rev-vdW-DF2 run on 4L MoSe2 (AbA/BcB/AbA/BcB), planes listed from the bottom, A/B/C for anions, vertical displacement field given as D/ε0, positive values point upward, coordinates frozen, lower vacuum potential subtracted from upper, not counting the external field's own drop (remark: not checked against measurements) finished: dipole potential step at E_ext = -1 V/nm = -2336.3 mV, dipole potential step at E_ext = -0.4 V/nm = -967.6 mV, dipole potential step at E_ext = 0 V/nm = -54.9 mV, dipole potential step at E_ext = 0.4 V/nm = 857.7 mV, dipole potential step at E_ext = 1 V/nm = 2226.2 mV, dipole potential step at E_ext = 2 V/nm = 4508.3 mV